DFT results

1. low-density non-crystalline InGaZnO<sub>4</sub> (mass density 5.24 g/cm³), O atom (bonded to 2 In and 2 Zn; 3.64 Å from the defect) at interstitial H (charge +1; as a hydroxyl; nearest metals Zn at 2.5 Å, Zn at 2.5 Å, In at 2.8 Å, In at 2.8 Å and Ga at 2.9 Å): HSE06 on r2SCAN geometries (remark: such values missed their lab check; a learned potential made the glass; includes a lasting rearrangement of the glass) C_Q(¹⁷O) -1.96 MHz